B2GP-PLYP-D3(BJ)//ωB97X-D3(BJ) predicts that the gas-phase dissociation Hf(OMe)4(PH3) → Hf(OMe)4 + PH3 (remark: not checked against measurements) has a 0 K bond dissociation energy of 0.17 eV.
PBE0-D3(BJ)//ωB97X-D3(BJ) gives the gas-phase dissociation GeMe3(NEtMe) → GeMe2(NEtMe) + CH3 (remark: not checked against measurements) a 0 K bond dissociation energy of 3.16 eV.
PBE0-D3(BJ)//ωB97X-D3(BJ) predicts that the gas-phase dissociation GaMe(NEt2) → Ga(NEt2) + CH3 (remark: not checked against measurements) has a 0 K bond dissociation energy of 1.12 eV.
ωB97M-V//ωB97X-D3(BJ) gives the gas-phase dissociation Ru(EtCp)Et → RuEt + EtCp (remark: not checked against measurements; a species has a lower, rearranged form) a 0 K bond dissociation energy of 4.26 eV.
PBE0-D3(BJ)//ωB97X-D3(BJ) predicts that the gas-phase dissociation CF3SO3H → CF2SO2OH + F (parent molecule: trifluoromethanesulfonic acid) (remark: not checked against measurements) has a 0 K bond dissociation energy of 5.06 eV.
PBE0-D3(BJ)//ωB97X-D3(BJ) gives the gas-phase dissociation ZrCl2(NEtMe) → ZrCl(NEtMe) + Cl (remark: not checked against measurements; a ground state's spin is unsure) a 0 K bond dissociation energy of 5.34 eV.
ωB97M-V//ωB97X-D3(BJ) predicts that the separation of gas-phase Pt(CO) into neutral Pt and CO fragments (remark: not checked against measurements; includes a large, rough spin-orbit shift; a ground state's spin is unsure) has a 0 K bond dissociation energy of 2.53 eV.
ωB97M-V//ωB97X-D3(BJ) gives the gas-phase dissociation In(dmp) → In + dmp (dmp: 3-dimethylaminopropyl) (remark: not checked against measurements) a 0 K bond dissociation energy of 2.46 eV.
PBE0-D3(BJ)//ωB97X-D3(BJ) predicts that the gas-phase dissociation GeH3(OiPr) → GeH3 + OiPr (remark: not checked against measurements) has a 0 K bond dissociation energy of 3.56 eV.
ωB97M-V//ωB97X-D3(BJ) gives the gas-phase dissociation LaCl3(NHMe2) → LaCl2(NHMe2) + Cl (remark: not checked against measurements) a 0 K bond dissociation energy of 5.75 eV.
CCSD(T)//ωB97X-D3(BJ) predicts that the unimolecular decomposition of BiI<sub>2</sub>(g) to BiI(g) and I(g) (remark: not checked against measurements) has a 0 K bond dissociation energy of 1.57 eV.
PBE0-D3(BJ)//ωB97X-D3(BJ) predicts that the gas-phase dissociation Te(SiMe3) → Te + SiMe3 (remark: not checked against measurements) has a 0 K bond dissociation energy of 2.93 eV.